[transition-state theory on HSE06-D3(BJ)//r2SCAN+rVV10] non-crystalline SiO₂ with an areal fluorine density of 4.1 atoms nm⁻², RuO4 adsorbed, slab cell with a surface area of 1.45 nm² (remark: not checked against measurements; one patch of a glass that a learned potential made; the slab has a lower form): Arrhenius activation energy Ea,des for desorption of the intact molecule, T = 250 °C = 0.50 eV, log10(k_des/s⁻¹) for molecular desorption at 150 °C = 9.2, log10(k_des/s⁻¹) for molecular desorption at 250 °C = 10.4, log10(k_des/s⁻¹) for molecular desorption at 350 °C = 11.1, log10(k_des/s⁻¹) for molecular desorption at 450 °C = 11.7
[harmonic transition-state theory on RPBE//rev-vdW-DF2] the reaction acac* + H2O* → Hacac* + OH* on Ru(10-11), Hacac: acetylacetone (enol), acac: acetylacetonate (remark: the saddle is mainly another motion than the bond's breaking): log10 of the forward rate constant in site⁻¹ s⁻¹ at 200 °C and unit coverages = 5.6, log10 of the forward rate constant in site⁻¹ s⁻¹ at 300 °C and unit coverages = 6.6, log10 of the forward rate constant in site⁻¹ s⁻¹ at 400 °C and unit coverages = 7.4, log10 of the reverse reaction rate per site in s⁻¹ at unit coverages and 300 °C = 9.5
[r2SCAN+rVV10] a-Si₃N₄ (4.3 F nm⁻², 4.3 NH nm⁻²), etch step (*N)2SiF2 + CF4(g) → (*N)SiF3 + *N(CF3) (CF4 breaking the Si-N back bond; once the site has reacted with 1 HF), at the Si atom initially bonded to two F (1.58, 1.58 Å) and two N (1.72, 1.74 Å), 1.72 Å bond cleaved, 1.16 nm² surface cell (remark: one patch of a glass that a learned potential made; one site of one small amorphous model; the surface is metastable, as it has a lower form): calculated Eg of the thin slab before reaction, surface states included = 4.18 eV, calculated electronic gap of the thin slab model at the TS geometry, counting surface states = 1.02 eV
[transition-state theory on r2SCAN+rVV10] clean (110) surface of molybdenum, reaction [C2H5O]* + Mo(PhEt)2 → [C2H5O]Mo(PhEt)* + PhEt (Mo(PhEt)2 = bis(ethylbenzene)molybdenum) at a full inhibitor layer of ethanol (bound by EtOH → C2H5O* + ½ H2; 5.9 per nm²), less one molecule per cell,, 1.54 nm² surface unit cell, gas-phase pressure of 10 Pa (remark: not checked against measurements; a structure isn't fully relaxed; from a constrained structure, not a true saddle; the reference layer relaxed to a lower form; the separated products may be too high; with estimated vibrations): log10(net TOF / s⁻¹) at 150 °C, without competing reactions = -24.4, log10(net TOF / s⁻¹) at 250 °C, without competing reactions = -20.1, log10(net TOF / s⁻¹) at 350 °C, without competing reactions = -17.2